Computed values

Formula; Symmetry; System; Method; Result
Sn2Ge2HfSi3O16; Pmm2; -; DFT-PBEsol; average nearest-neighbor distance around Hf (CN = 6) 2.027 angstrom
Tl2ZnGeSe4; I-42m; (100) surface, 4.0 Å film; HSE06@PBE; calculated band-gap energy 1.45 eV